Simulation summary

amorphous SiO₂ with a methylated surface, used as a model of SiOCH, having 2.8 Si-CH₃ and 1.4 OH per square nanometer, hexanethiol adsorbed, 1.45 nm² surface unit cell, gas-phase pressure of 10 Pa; transition-state theory on r2SCAN+rVV10 (remark: not checked against measurements; one patch of a glass that a learned potential made; the slab may have a lower form); base-10 logarithm of the equilibrium fractional coverage of the intact adsorbate at 250 °C, without reactions -6.1
clean NiAl(110), HfCl4 adsorbed on a full inhibitor layer of aniline (bound by aniline → C6H6N* + ½ H2; 4.3 per nm²), 0.92 nm² surface unit cell, gas-phase pressure of 10 Pa; transition-state theory on r2SCAN+rVV10 (remark: not checked against measurements; with estimated vibrations); base-10 logarithm of the equilibrium fractional coverage of the intact adsorbate at 250 °C, without reactions -9.3
a-HfO₂ with a surface OH coverage of 6.7 per nm², bis(cyclopentadienyl)dimethylhafnium adsorbed on a full inhibitor layer of acetylacetone (enol) (bound by Hacac + OH* → C5H7O2* + H2O; 3.3 per nm²), 1.19 nm² surface unit cell, gas-phase pressure of 10 Pa; transition-state theory on rev-vdW-DF2//r2SCAN+rVV10 (remark: not checked against measurements; one patch of a glass that a learned potential made; with estimated vibrations); base-10 logarithm of the equilibrium fractional coverage of the intact adsorbate at 250 °C, without reactions -9.4
bare W(110), Mo(CO)6 adsorbed on a full inhibitor layer of 3-hexyne (bound by hexyne → C6H9* + ½ H2; 3.4 per nm²), 1.48 nm² cell, gas at 10 Pa; transition-state theory on r2SCAN+rVV10 (remark: not checked against measurements; with estimated vibrations); base-10 logarithm of the equilibrium fractional coverage of the intact adsorbate at 250 °C, without reactions -8.7
Si(100)-(2×1) with H-Si-Si-H surface dimers (one H per dimer atom), dichlorobis(cyclopentadienyl)hafnium adsorbed, 1.18 nm² surface unit cell, gas-phase pressure of 10 Pa; transition-state theory on HSE06-D3(BJ)//r2SCAN+rVV10 (remark: not checked against measurements); base-10 logarithm of the equilibrium fractional coverage of the intact adsorbate at 250 °C, without reactions -7.3
a-Ta₂O₅ with a surface OH coverage of 4.7 per nm², H2 adsorbed on a full inhibitor layer of bis(dimethylamino)dimethylsilane (bound by SiMe2(NMe2)2 + H* → SiC4H12N* + C2H7N; 3.1 per nm²), 1.27 nm² surface unit cell, gas-phase pressure of 10 Pa; transition-state theory on rev-vdW-DF2//r2SCAN+rVV10 (remark: r2SCAN+rVV10 missed its lab check on layers' densities and losses; one patch of a glass that a learned potential made; the slab has a lower form); base-10 logarithm of the equilibrium fractional coverage of the intact adsorbate at 250 °C, without reactions -6.6
clean TiN(100), MoO2Cl2 adsorbed on a full inhibitor layer of benzotriazole (bound by benzotriazole → C6H4N3* + ½ H2; 5.0 per nm²), 1.78 nm² surface unit cell, gas-phase pressure of 10 Pa; transition-state theory on optB88-vdW//r2SCAN+rVV10 (remark: not checked against measurements; its electronic state is in doubt; with estimated vibrations); base-10 logarithm of the equilibrium fractional coverage of the intact adsorbate at 400 °C, without reactions -9.2
clean TiSi₂(001) with the C54 structure, MoO2Cl2 adsorbed, 1.57 nm² surface unit cell, gas-phase pressure of 10 Pa; transition-state theory on optB88-vdW//r2SCAN+rVV10 (remark: not checked against measurements; the slab has a lower form); base-10 logarithm of the equilibrium fractional coverage of the intact adsorbate at 250 °C, without reactions 0.0